Simulation summary

compound & space group & case & method & result \\
\hline
monoclinic CaPb(OH)$_4$(100) surface & P2/m, no. 10 & - & r2SCAN+rVV10 & surface energy γ 0.24 J m-2 \\
tetragonal Ca$_4$Bi$_2$Se & I$\bar{4}$2d, no. 122 & $\mathrm{H_{i}}$ & a hydrogen-like model (on r2SCAN+rVV10's band mass) & interstitial hydrogen acceptor energy E$_A$ − E$_V$ 0.01 eV; distance of the deepest charge transition level from the closer band edge 0.01 eV \\